Simulation summary

Crystal & System & Method & Remark & Result \\
\hline
non-crystalline In–Ga–Zn oxide with [In]:[Ga]:[Zn] = 3:1:1 & In atom (bonded to 5 O and 1 H; to 6 O without the defect; 2.37 Å from the defect) at an O vacancy with one H 2.8 Å away (charge -1; as H on metal; the missing O was bonded to 3 In and 1 Ga; the metals nearest to the vacant site are Ga at 1.4 Å, In at 2.0 Å, In at 2.5 Å, In at 3.6 Å and Ga at 3.9 Å) & r²SCAN & such values missed their lab check, which had only other elements; a learned potential made the glass; metals trap two of the electrons, and in HSE06 such forms are almost never as stable as charge +1 & quadrupole coupling constant C_Q of ¹¹⁵In -227 MHz; EFG asymmetry parameter η 0.64 \\
amorphous InZnO_x (In/Zn = 5/1) & In atom (bonded to 5 O; 2.42 Å from the defect) at an O vacancy (charge +2; the missing O was bonded to 3 In and 1 Zn; nearest metals Zn at 1.3 Å, In at 2.3 Å, In at 2.4 Å, In at 2.9 Å and Zn at 3.2 Å) & LAK on r2SCAN geometries & such values missed their lab check, which had only other elements; a learned potential made the glass; includes a lasting rearrangement of the glass & quadrupole coupling constant C_Q of ¹¹⁵In -323 MHz \\
amorphous In-Ga-Zn oxide (In:Ga:Zn = 3:2:1) & In atom (bonded to 6 O at 2.08 to 2.46 Å), defect-free, quenched sample 4 & LAK on r2SCAN geometries & such values missed their lab check, which had only other elements; a learned potential made the glass & quadrupole coupling constant C_Q of ¹¹⁵In -291 MHz \\
amorphous InZnO_x (In/Zn = 1/3) & In atom (bonded to 6 O at 2.10 to 2.37 Å), melt-quench model no. 6, without defects & LAK on r2SCAN geometries & such values missed their lab check, which had only other elements; a learned potential made the glass; the sign means little, as η is near 1 & quadrupole coupling constant C_Q of ¹¹⁵In 237 MHz \\
amorphous InGaO_x (In/Ga = 1/5) & In atom (bonded to 6 O; 3.46 Å from the defect) at interstitial H (charge +1; as a hydroxyl; nearest metals Ga at 2.4 Å, Ga at 2.5 Å, Ga at 2.6 Å, Ga at 3.0 Å and Ga at 3.4 Å) & r²SCAN & such values missed their lab check, which had only other elements; a learned potential made the glass & quadrupole coupling constant C_Q of ¹¹⁵In 191 MHz; EFG asymmetry parameter η 0.62 \\
non-crystalline In–Ga–Zn oxide with [In]:[Ga]:[Zn] = 1:2:1 & In atom (bonded to 5 O; to 6 O without the defect; 2.50 Å from the defect) at an O vacancy with two H 2.2 and 4.7 Å away (charge +2; as one H on metal and a hydroxyl; the missing O was bonded to 2 In, 1 Ga and 1 Zn; the metals nearest to the vacant site are Zn at 2.0 Å, Ga at 2.1 Å, In at 2.5 Å, In at 2.9 Å and Ga at 3.2 Å) & LAK on r2SCAN geometries & such values missed their lab check, which had only other elements; a learned potential made the glass & quadrupole coupling constant C_Q of ¹¹⁵In -420 MHz \\
non-crystalline In–Ga–Zn oxide with [In]:[Ga]:[Zn] = 10:1:1 & In atom (with a share of the trapped electrons; neighbours O at 2.14, 2.20, 2.22 and 2.35 Å; nearest metal In at 2.92 Å; 1.78 Å from the defect) at an O vacancy with one H 2.1 Å away (charge -1; as H on metal; the missing O was bonded to 3 In and 1 Zn; the metals nearest to the vacant site are In at 1.6 Å, In at 1.8 Å, Zn at 2.4 Å, In at 2.8 Å and In at 3.5 Å) & r²SCAN & such values missed their lab check, which had only other elements; a learned potential made the glass; it may ionize in a larger cell; metals trap two of the electrons, and in HSE06 such forms are almost never as stable as charge +1 & quadrupole coupling constant C_Q of ¹¹⁵In -214 MHz; EFG asymmetry parameter η 0.43 \\
amorphous InGaO_x (In/Ga = 1/1) & In atom (bonded to 6 O at 2.10 to 2.24 Å), melt-quench model no. 8, without defects & LAK on r2SCAN geometries & such values missed their lab check, which had only other elements; a learned potential made the glass & quadrupole coupling constant C_Q of ¹¹⁵In -102 MHz \\